DFT results

formula	symmetry	system	theory	remark	result
CuInSnO4	#74	neutral Va_In defect, 28-atom cell	DFT-PBEsol	-	average outward relaxation of the first-neighbor shell around the defect 0.125 Å; largest displacement magnitude among host-lattice atoms 0.252 Å
PtOS	#156	-	rVV10	-	lattice constant a 3.412 Å; length of lattice vector c 4.407 Å; ρ 9.085 g/cm3; mean nearest-neighbour (NN) spacing 2.248 Å; mean separation ⟨d⟩ between sulfur and its 3 closest neighbors 2.317 Å
Pd2Se3S	Pc	As substituting for Se (site 2 of 3), 8.33% As	rev-vdW-DF2	-	lattice constant a 6.159 Å; b lattice parameter 6.127 Å; length of lattice vector c 6.152 Å; mean distance between the dopant and its 3 nearest neighbours 2.500 Å; volumetric strain based on volume per atom -7.087 %
CoPd2Ni	Pmmm	(110) surface, 4.3 Å film	DFT-PBEsol	-	DOS near E_F (about ±0.2 eV) 1.511 states/eV per atom; degree of spin polarisation around E_F -72.67 %; maximum local spin moment 2.076 μB
TiTaAl6	#123	Pb_Al defect (next to 8 Al and 4 Ta), 1 in 24	DFT-PBE	-	lattice constant a 3.880 Å; length of lattice vector c 8.665 Å; mean distance between the dopant and its 12 nearest neighbours 2.934 Å; volumetric strain based on volume per atom 2.315 %
BiAsSb2S6	#8	-	rVV10	-	ΔH_f -0.32 eV atom⁻¹
γ-TiCu	P4/nmm	(101) surface, 8.3 Å film	DFT-PBEsol	-	DOS near E_F (about ±0.2 eV) 1.000 states/eV per atom
(110)-oriented cubic strontium fluoride surface	#225	14.3 Å film	DFT-PBE	-	electron affinity 0.92 eV
(001)-oriented Hf2ZrMoPb2 surface	#71	22.7 Å film	DFT (LDA)	-	calculated energy band gap 0.00 eV
MoReS3Se	#6	-	PET-MAD-S 1.6 (machine-learned potential)	doubtful: it includes the strain energy of another functional's geometry	ΔH_f -0.63 eV atom⁻¹
ZrSnHf2Si2O12	#5	-	DFT-PBEsol	-	ΔH_f -2.73 eV atom⁻¹
(10-10)-oriented wurtzite gallium(III) nitride surface	#186	11.2 Å film	PBE+D4	doubtful: it includes the strain energy of another functional's geometry	specific surface energy 2.03 J m-2